Calculated properties

With PBE+U, we obtain for strontium chromium iron oxide (Sr₃CrFeO₆) (R3̄c) a lattice constant a of 9.780 Å and a lattice constant c of 10.91 Å.
With DFT (LDA), we obtain for a sheet of TiCl2 (on the lattice of TiS2) a density of states within about 0.2 eV of the Fermi level of 0.854 states/eV per atom.
With DFT (PBEsol), we obtain for GeSi11C2 (R3m) (+2.4% biaxial strain in the (0001) plane) a lattice constant a of 3.719 Å, a lattice constant c of 62.89 Å, a density of 2.683 g/cm³, a mean distance to the nearest neighbour of 2.184 Å, a shortest distance from Ge to its first shell of neighbours of 2.326 Å and a longest distance from Ge to its first shell of neighbours of 2.378 Å.
Calculations on calcium copper phosphide (Ca₂Cu₆P₅) (I4/mmm) (+1% equibiaxial strain in (001)) with PBE+D3(BJ) yield a density of states within about 0.4 eV of the Fermi level of 0.203 states/eV per atom.
With EAM (force field), we obtain for MoSi2-type AlAu₂ (I4/mmm) a lowest optical phonon at the zone centre (negative if imaginary) of 95.28 cm⁻¹.
With SCAN, we obtain for magnesium cobalt palladium carbide (Mg₂Co₃Pd₃C₂) (P4̄m2) (remark: doubtful: it includes the strain energy of another functional's geometry) a formation energy of 0.0 eV/atom.
Calculations on MnS (R-3m) (+1.2% biaxial strain in the (0001) plane) with DFT (PBEsol) yield a lattice constant a of 3.622 Å, a lattice constant c of 8.555 Å, a density of 4.459 g/cm³, a mean distance to the nearest neighbour of 2.531 Å, a shortest distance from S to its first shell of neighbours of 2.531 Å and a longest distance from S to its first shell of neighbours of 2.531 Å. As measured, unstrained MnS (Fm-3m) has a density of 4 g/cm³.
With DFT (PBE), we obtain for a sheet of Sb2O3 an electron affinity of 2.1 eV.